First-principles data

- amorphous Si3N4 surface with 4.3 NH2 nm⁻² and 4.3 NH nm⁻², reaction Mo(CO)6 → Mo(CO)5* + CO at a full inhibitor layer of benzenethiol (bound by PhSH + NH2* → C6H5S* + NH3; 3.4 per nm²), less one molecule per cell,, 10 Pa gas pressure, 1.16 nm² cell: transition-state theory on ωB97M-V//r²SCAN+rVV10 (remark: not checked against measurements; an unconfirmed saddle; its edge-sharing tetrahedra may be unusually reactive; one patch of a glass that a learned potential made; the slab has a lower form; with estimated vibrations) log10 of the net turnover frequency in s⁻¹ at 150 °C, neglecting competing reactions -12.7, log10 of the net turnover frequency in s⁻¹ at 250 °C, neglecting competing reactions -10.5, log10 of the net turnover frequency in s⁻¹ at 350 °C, neglecting competing reactions -8.9
- non-crystalline HfO2 with 6.7 surface OH groups per square nanometer, reaction [C4H9S]* + Hf(OtBu)4 → OtBu* + [C4H9S]Hf(OtBu)3 (Hf(OtBu)4 = tetrakis(tert-butoxo)hafnium) at a full inhibitor layer of butanethiol (bound by BuSH + OH* → C4H9S* + H2O; 3.3 per nm²), 10 Pa gas pressure, 1.19 nm² cell: transition-state theory on HSE06-D3(BJ)//r²SCAN+rVV10 (remark: not checked against measurements; crowded by its periodic images; from a constrained structure, not a true saddle; one patch of a glass that a learned potential made; the separated products may be too high; with estimated vibrations) log10 of the net turnover frequency in s⁻¹ at 150 °C, neglecting competing reactions -20.1, log10 of the net turnover frequency in s⁻¹ at 250 °C, neglecting competing reactions -17.7, log10 of the net turnover frequency in s⁻¹ at 350 °C, neglecting competing reactions -16.0